Computed values

With HSE06, we obtain for IrAsTe [No. 29] a cell volume per atom of 19.6 Å^3/atom. Calculations on HfSiGe2O8 [P-1] (P-1 order with 50% unlike pairs) with MACE-MPA-0 (machine-learned potential) yield a cell volume per atom of 9.9 Å^3/atom.